Computed values

We ran rev-vdW-DF2 on H2O adsorbed on Ru(0001) precovered with 5.9 Cl per nm² (1.02 nm² cell) and found that its nearest surface Ru distance from adsorbate O is 2.24 angstrom and its O–H bond length in the adsorbate is 0.98 angstrom.